Simulation summary

Compound, Theory, Result
rhombohedral NaHF2(01-12)/tetragonal SnO2(100) stack, r2SCAN+rVV10 with HSE06 band edges, ΔEv (NaHF2 relative to SnO2) -3.83 eV; ΔEc (NaHF2 relative to SnO2) 2.73 eV
α-Al(111) grown on CsCl-type TmTl(110), r2SCAN+rVV10, interfacial work of separation 1.79 J m-2; shortest nearest-neighbor distance across the interface 2.82 Å; work function difference (Al minus TmTl) 0.239 eV